{"compound": "ordered YInSe₂.₅S₀.₅", "space_group": "Cm", "system": "ε = -4.5% along [001], all other strain components zero", "method": "DFT (LDA)", "calculated VBM–CBM gap [eV]": 0.49}
{"compound": "ordered CdS₀.₅Te₀.₅", "space_group": "P-4m2", "system": "under uniaxial strain of +1.2% in the [100] direction", "method": "TASK", "calculated VBM–CBM gap [eV]": 1.77}